Simulation summary

m-HfO₂, F atom occupying an O lattice site adjacent to a vacant O site, charge -1, on the O site with 4 Hf at 2.14 to 2.25 Å and the O site with 3 Hf at 2.04 to 2.14 Å, atom: Hf with 5 O at 2.07 to 2.25 Å and 1 F at 2.22 Å, 1.9 Å from the defect / r2SCAN / ground-state partial charge on hafnium from Bader analysis: 1.72 e / change in Hf Bader charge relative to the perfect crystal: -0.93 e
the gas-phase ion-pair formation e⁻ + MgH(vinyl) → Mg(vinyl)⁺ + H⁻ + e⁻ / r2SCAN-D4//ωB97X-D3(BJ) (remark: not checked against measurements) / 0 K thermochemical limit for the reaction: 8.95 eV
CH₂CHCH₂/IrSi(011), Si-terminated (axes b < a < c), 1.57 nm² cell / rev-vdW-DF2 / work function for an areal density of 3.8 adsorbates per nm²: 4.04 eV / q_Bader per adsorbate (average, 3.8 nm⁻²): -0.96 e / work function for an areal density of 5.1 adsorbates per nm²: 4.67 eV / q_Bader per adsorbate (average, 5.1 nm⁻²): -0.63 e / work function for an areal density of 6.4 adsorbates per nm²: 4.29 eV / q_Bader per adsorbate (average, 6.4 nm⁻²): -0.55 e
α-cristobalite SiO2(101) with 4.9 single silanols per nm², N atom (bonded to 2 C and Ga; accepting an H bond from O; one of 2 alike) of intact adsorbed Ga(NMe2)3, coverage 0.61 per nm² / PBEsol ΔSCF on r2SCAN+rVV10 geometries (remark: not checked against measurements; at best metastable, as a reacted form is lower) / core-level N 1s binding-energy shift (relative to N bonded to 2 C and Ga in gaseous Ga(NMe2)3): 0.51 eV
a-Si₃N₄ surface bearing 4.3 NH₂ groups and 4.3 NH groups per nm², reaction [C2H3O2]* + Ru(EtCp)(dmpd) → dmpd* + [C2H3O2]Ru(EtCp) (Ru(EtCp)(dmpd) = (2,4-dimethylpentadienyl)(ethylcyclopentadienyl)ruthenium) at a full inhibitor layer of acetic acid (bound by AcOH + NH2* → C2H3O2* + NH3; 4.3 per nm²), 1.16 nm² cell / ωB97M-V//r2SCAN+rVV10 (remark: not checked against measurements; from a constrained structure, not a true saddle; its edge-sharing tetrahedra may be unusually reactive; one patch of a glass that a learned potential made; the slab has a lower form) / transition-state energy referenced to the reactants at infinite separation: 4.42 eV / Ea from the adsorbed state: 5.52 eV
gas-phase reaction [Pb(OEt)2]2 → 2 Pb(OEt)2 / ωB97M-V//PBE0-D3(BJ) (remark: not checked against measurements) / dissociation enthalpy at 298 K: 179.8 kJ mol⁻¹ / ΔG_rxn at 298 K and 1 bar: 120 kJ mol⁻¹ / ΔG_rxn at 500 K and 1 bar: 79 kJ mol⁻¹ / ΔG_rxn at 700 K and 1 bar: 38 kJ mol⁻¹
gaseous SiH2Ph, name: dihydrido(phenyl)silicon / ωB97M-V//ωB97X-D3(BJ) / energy of the optimised cation relative to the vertically ionised molecule: -0.77 eV / E(anion, optimized) − E(anion, neutral geometry): -0.44 eV
a-InGaZnO₄ obtained at a quenching rate of 270 K ps⁻¹, In atom (bonded to 6 O; 3.54 Å from the defect) at interstitial H (charge -1; as a hydroxyl; nearest metals Zn at 2.6 Å, In at 2.7 Å, In at 2.7 Å, In at 2.7 Å and In at 2.9 Å) / LAK on r2SCAN geometries (remark: such values missed their lab check, which had only other elements; a learned potential made the glass; it may ionize in a larger cell; metals trap two of the electrons, and in HSE06 such forms are almost never as stable as charge +1) / ¹¹⁵In NMR quadrupolar coupling parameter C_Q: -96 MHz
atomic H adsorbed on Ru(0001) precovered with 1.3 chd per nm², 1.59 nm² cell, chd: 1,3-cyclohexadiene / r2SCAN+rVV10//rev-vdW-DF2 (remark: the same calculation in rev-vdW-DF2 missed its lab check on clean surfaces; the search may have missed a lower arrangement of the layer; the clean surface's cell may differ in width) / change in E_ads with respect to the pristine surface (positive = less strongly bound): 0.03 eV
Mo-decorated Σ11 (113)[11̄0] STGB of FCC Cu, substituting for Cu, 4.72 solute atoms per nm² / r2SCAN (remark: the functionals differ on the solute's moment) / magnetic moment of the Mo impurity: 0.52 μ_B
aqueous GeH2(OH)-SGeH3, before any attack on the bond shown by the dash / B3LYP-D4/C-PCM / Ge(central)–S(leaving) bond length: 2.240 Å
the gas-phase silylation CrO2Cl2 + Si2H6 → CrO2(SiH3)Cl + SiH3Cl / r2SCAN-D4//ωB97X-D3(BJ) (remark: not checked against measurements) / enthalpic barrier at 298 K from infinitely separated reactants along the singlet reaction path: 147.1 kJ mol⁻¹
gaseous ZnEt(OH), name: ethyl(hydroxo)zinc / binary-encounter-Bethe (BEB) theory on Hartree-Fock orbitals with an ωB97M-V threshold (remark: not checked against measurements) / peak electron-impact total ionization cross section (TICS): 9.95 Å² / electron energy at the ionization cross section maximum: 84 eV
gaseous IrO2H2⁻, triplet, anion of: dihydridodioxoiridium / ωB97X-D3(BJ) (remark: a ground state's spin is unsure) / Hirshfeld partial charge on iridium: 0.09 e / per-atom O Hirshfeld charge: -0.48 e / per-atom H Hirshfeld charge: -0.07 e / net Hirshfeld spin population at the Ir site: 0.90 / Hirshfeld spin population on each O atom: 0.53 / Hirshfeld spin population on each H atom: 0.02
hydrolysis of the Si–Ge bond in the SiGe cluster model SiHF₂-GeH₃ by H2O in aqueous solution, 3 further explicit waters, in pure water, associative path / ωB97M-V/SMD//B3LYP-D4 (remark: this method missed its lab check) / ΔG(separated reactants → reactant complex) at 25 °C: 20.4 kJ mol⁻¹ / Gibbs free energy of the first transition state (Si-O bond formation and 2 H transfers) relative to the separated reactants at 25 °C: 49.3 kJ mol⁻¹ / ΔG of the adduct intermediate with respect to the separate reactants at 25 °C: 26.7 kJ mol⁻¹ / relative Gibbs energy of TS2 at 25 °C (Si-Ge cleavage and 2 H transfers, separated reactants set to zero): 63.1 kJ mol⁻¹ / ΔG of the product complex vs. separated reactants (25 °C): -89.6 kJ mol⁻¹
initially clean Si(100)-p(2×2) (asymmetric dimers) with 3.4 HBr/nm² added, recoil ejection of Br from the surface, kick along the outward normal to the Br atom, which has 1 Br-Si bond to the surface and is outermost, 1.18 nm² cell at 0 K / r2SCAN+rVV10 on r2SCAN geometries (remark: the same calculation in r2SCAN missed its lab check on differences between elements' cohesive energies) / unrelaxed binding energy of Br (cost of removal as a neutral atom, all atoms fixed): 3.78 eV
amorphous 2:1:1 indium-gallium-zinc oxide, O atom (neighbours Zn at 1.93 Å (which has 4 O), In at 2.09 Å (4 O), In at 2.29 Å (5 O), Zn at 2.42 Å (5 O); 2.71 Å from the defect) at an O vacancy (charge +2; the missing O was bonded to 2 In and 1 Ga; nearest metals In at 2.2 Å, Ga at 2.7 Å, Zn at 2.7 Å, In at 2.7 Å and Zn at 3.0 Å) / HSE06 on r2SCAN geometries (remark: such values missed their lab check; a learned potential made the glass) / ¹⁷O quadrupole coupling constant (C_Q): -5.69 MHz / η (EFG): 0.73
Sc single atom + V_Se(top) in free-standing 1T-PtSe₂ monolayer / r2SCAN+rVV10 (remark: this method missed its lab check) / energy of the transition state for crossing the sheet, with the free atom as zero: -5.15 eV / energy relative to bulk Sc at the transition state for passing through: -0.95 eV / transition-state energy for passing through the sheet, relative to an adatom on the pristine sheet: -0.69 eV
interstitial H in amorphous Ga2O3, 180-atom sample no. 6 / HSE06 (relaxed in HSE06) (remark: a learned potential made the glass; not checked against measurements; the RPA puts such levels lower in energy) / (+1/-1) CTL below the CBM (minimum-energy site for each charge, hydridic H only at -1): -0.36 eV / +1/-1 transition level depth below the conduction band edge, from the global-minimum site of each charge state: -0.14 eV
monoclinic ZrO₂ (P2₁/c), Os atom occupying a Zr lattice site, net spin 1 μB at charge -3 and 0 μB at charge -4, in a metastable form at charge -3 / HISS (remark: one charge is never the lowest (negative U); the host also self-traps holes; such values missed their lab check) / emission linewidth at 0 K for hole capture by the -4 charge state: 0.53 eV
zinc-blende AlP (F-43m), C on Al's site, charge +1 / PBEsol / isotropic on-site force constant of C: 12.8 eV/Å²
SiH₄ on fluorinated r-TiO₂(110) with terminal and bridging F densities of 5.2 and 5.2 nm⁻², coverage 0.87 per nm², intact / RPA+rSE@PBEsol//r2SCAN+rVV10 (remark: not checked against measurements; depends on the slab's thickness; the surface is metastable, as it has a lower form; at best metastable, as a reacted form is lower in r2SCAN+rVV10) / E_ads (negative for stable adsorption): -0.19 eV
tetragonal (P42/nmc) HfO₂ co-doped with 3.12 at.% La and 3.12 at.% Ta (cation basis), stress-free, one quasi-random Hf30LaTaO64 cell / PBEsol (remark: the same calculation in r2SCAN+rVV10 missed its lab check; the tetragonal cell is distorted, and is tetragonal only on average; functionals disagree widely) / εr^S (static, mean): 48.9 / minimum principal value of the static relative permittivity tensor at fixed strain: 21.0 / intermediate principal value of the clamped static dielectric tensor: 53.5 / largest eigenvalue of the static dielectric tensor at fixed strain: 72.3
monoclinic (P21/c) HfO2 with Ca on 3.12% of the cation sites and compensating vacancies on 1.56% of the O sites, clamped to the polar phase's (111) plane at -2% biaxial strain, in its own lowest orientation, one quasi-random Hf31CaO63 cell / r2SCAN (remark: not checked against measurements; the monoclinic phase is strongly distorted) / shortest lattice parameter of the pseudocubic cell: 5.038 Å / intermediate-length cell edge in the pseudocubic setting: 5.154 Å / largest pseudocubic lattice parameter: 5.364 Å